First-principles data

At the DFT (r2SCAN) level, LiTi4N5 in I4/m shows a D_calc of 4.83 g cm⁻³, a decomposition energy (negative if stable) of -1 meV/atom, an atomisation energy per atom of 6.22 eV atom⁻¹ and a density of states at the Fermi level of 0.26 per eV per atom. According to DFT (r2SCAN), Cs2CeO3 in Cmc21 has a D_calc of 5.22 g cm⁻³, a decomposition energy (negative if stable) of -37 meV/atom and an atomisation energy per atom of 4.83 eV atom⁻¹.